Calculated properties

## Mg₅Cu(10-10) surface [P-62m, no. 189], thickness t = 18.4 Å
LDA results
density of states within about 0.2 eV of the Fermi level: 0.361 states/eV per atom

## Fe₄Ni₃Pt [I4/mmm, no. 139]
EAM (force field) results
transverse speed of sound in a polycrystal: 2.153 km/s
elastic Debye temperature: 320.3 K

## Sc₄Ni₂ZnGa [R-3m, no. 166]
r2SCAN results
density of states within about 0.4 eV of the Fermi level: 0.648 states/eV per atom

## Ni₂CuSn₄ [R-3m, no. 166]
PET-OMat-S (machine-learned potential) results
volume: 19.2 Å³/atom

## TaRhCuNi₃ [R3m, no. 160]
MACE-MPA-0 (machine-learned potential) results
bulk modulus: 226 GPa

## K3NbO2S2 [Fmm2]
HSE06 results
energy of formation: -1.84 eV/atom

## HfTiSi(10-10) surface [P-62m, no. 189], thickness t = 12.0 Å
r2SCAN results
mean distance to the nearest neighbour: 2.625 Å
distance between the film's outermost nuclei: 10.57 Å
shortest distance between two atoms: 2.529 Å

## β-zinc molybdenum oxide, substitutional Ge impurity at the Mo site, 1 in every 4 substituted
r2SCAN results
remark: doubtful
calculated widest gap near the Fermi level: 1.623 eV
measured: undoped ZnMoO4 (wolframite, P2/c): band gap 3.22 eV

## Cd₃Zn₂Se₂Te₃ [R3m, no. 160]
MACE-MPA-0 (machine-learned potential) results
remark: without LO-TO splitting
top optical phonon: 198 cm-1

## Y2PtGa8 [P4/mmm], neutral Pt vacancy, 44-atom cell
HSE06 results
density of states within about 0.4 eV of the Fermi level: 0.311 states/eV per atom

## Ti₃Cu₂Al₄(010) surface [C2/m, no. 12], thickness t = 8.5 Å
HSE06 results
work function: 4.52 eV

## PdAu₇Ag₄ [P-1, no. 2]
r2SCAN results
lattice constant a: 4.993 Å
lattice constant b: 5.826 Å
lattice constant c: 7.626 Å

## CuFeI₄ [C2, no. 5]
HSE06 results
calculated widest gap near the Fermi level: 1.815 eV
calculated gap between filled and empty levels: 1.815 eV
largest spin moment on one atom: 3.814 μB

## K₂NbSnO₆ [Fm-3m, no. 225], substitutional Pb impurity at the Sn site, 1 in every 4 substituted
PBEsol results
substitution energy: 2.94 eV

## LaNiBi [F-43m], (110) surface, 11.7 Å film
r2SCAN results
mean distance to the nearest neighbour: 2.692 Å
distance between the film's outermost nuclei: 9.732 Å
shortest distance between two atoms: 2.518 Å

## Sn₄PtS₅Se₅ [Cm, no. 8]
r2SCAN+D3(BJ) results
mean spacing of the layers: 6.031 Å

## TiZrCN [P4mm, no. 99], substitutional H impurity at the C site (next to 5 Ti and 1 Zr), 1 in every 8 substituted
optPBE-vdW results
density of states within about 0.4 eV of the Fermi level: 0.347 states/eV per atom

## Hf₆SnC [R-3, no. 148]
PET-OMAD-S (machine-learned potential) results
energy of formation: -0.36 eV/atom

## HfNb₂TiO₈ [Pm, no. 6], substitutional F impurity at the O site (site 1 of 8), 1 in every 16 substituted
r2SCAN results
substitution energy: 0.93 eV

## FePt₆Cu [P4/mmm, no. 123], substitutional Ga impurity at the Cu site, 1 in every 4 substituted
SOGGA results
density of states within about 0.4 eV of the Fermi level: 0.861 states/eV per atom
spin polarisation near the Fermi level: -8.53 %
largest spin moment on one atom: 3.196 μB

## Au₄In₁₀Bi [P-1, no. 2]
r2SCAN results
density of states within about 0.4 eV of the Fermi level: 0.346 states/eV per atom

## HfNbSn(100) surface [I4/mmm, no. 139], thickness t = 4.0 Å
HSE06 results
density of states within about 0.2 eV of the Fermi level: 0.949 states/eV per atom

## TlMnAsI₆(11-20) surface [P312, no. 149], thickness t = 7.3 Å
PBEsol results
ionization energy: 5.74 eV

## cubic perovskite BaMoO₃, substitutional K impurity at the Ba site, dopant: K, 25%
optB88-vdW results
density of states within about 0.4 eV of the Fermi level: 0.372 states/eV per atom